Simulation summary

## vapor-phase conversion of IrF6 and TiCl4 into IrClF5 and TiCl3F by exchange of ligands
CCSD(T)//ωB97X-D3(BJ) results
remark: not checked against measurements; strong spin-orbit coupling is left out
molar reaction enthalpy ΔrH at T = 298 K: -55.7 kJ mol⁻¹

## vapor-phase conversion of RhCl3 and AlH(CH3)2 into RhHCl2 and Al(CH3)2Cl by exchange of ligands
r2SCAN-D4//ωB97X-D3(BJ) results
remark: not checked against measurements; a ground state's spin is unsure
molar reaction enthalpy ΔrH at T = 298 K: -198.1 kJ mol⁻¹

## protonolysis reaction ZrCl4(g) + N2H4(g) → Zr(NH2NH)Cl3(g) + HCl(g)
r2SCAN-D4//ωB97X-D3(BJ) results
remark: the same calculation in ωB97M-V missed its lab check on transition metals' reaction enthalpies
molar reaction enthalpy ΔrH at T = 298 K: 18.9 kJ mol⁻¹

## reaction GeH4(g) + SiH4(g) → GeH3SiH3(g) + H2(g)
CCSD(T)//ωB97X-D3(BJ) results
remark: not checked against measurements
molar reaction enthalpy ΔrH at T = 298 K: -0.3 kJ mol⁻¹

## gas-phase reaction ZnCl(NHiPr) → ZnCl(NH2) + propene
CCSD(T)//PBE0-D3(BJ) results
remark: not checked against measurements
ΔH(298 K) of reaction: 68.2 kJ mol⁻¹

## the gas-phase reaction AlH(CH3)F → Al(CH3) + HF
optB88-vdW//PBE0-D3(BJ) results
remark: not checked against measurements
enthalpy change for the reaction at 298 K: 297.3 kJ mol⁻¹

## gas-phase reaction BMe2(NHiPr) → BHMe2 + HN=CMe2
r2SCAN-D4//PBE0-D3(BJ) results
remark: not checked against measurements
ΔH(298 K) of reaction: 214.5 kJ mol⁻¹

## formation of Ni(SiH2Cl)Cl(PF3)3 from Ni(PF3)3 and SiH2Cl2 by gas-phase oxidative addition
PBE0-D3(BJ)//ωB97X-D3(BJ) results
remark: the same calculation in ωB97M-V missed its lab check on transition metals' reaction enthalpies; a species has a lower, rearranged form
molar reaction enthalpy ΔrH at T = 298 K: 5.1 kJ mol⁻¹

## gas-phase reaction SnH3(NMe2) → SnH4 + MeN=CH2
PBE0-D3(BJ) results
remark: not checked against measurements
ΔH(298 K) of reaction: 86.1 kJ mol⁻¹
entropy change of the reaction at 298 K and 1 bar: 139 J/(mol K)

## gas-phase reaction SiCl(CH3)3 + Si(OH)(CH3)(OSiH3)2 → Si(CH3)(OSiH3)2(OSi(CH3)3) + HCl, second reactant: a molecular model of a silanol beside a methyl; surface modeled: a low-k organosilicate
PBE0-D3(BJ)//ωB97X-D3(BJ) results
remark: not checked against measurements
molar reaction enthalpy ΔrH at T = 298 K: -16.2 kJ mol⁻¹

## the gas-phase insertion SnCl4 + SiH2 → Sn(SiH2Cl)Cl3
CCSD(T)//ωB97X-D3(BJ) results
molar reaction enthalpy ΔrH at T = 298 K: -267.6 kJ mol⁻¹

## gas-phase reaction Ta(OMe)5 + HF → TaF(OMe)4 + MeOH
CCSD(T)//PBE0-D3(BJ) results
remark: not checked against measurements
ΔH(298 K) of reaction: -39.7 kJ mol⁻¹